Computed values

Compound & Case & Theory & Energy relative to the R3m structure [meV/atom] \\
\hline
4H-SiC & started as P63mc & DFT-PBEsol & -747.3 \\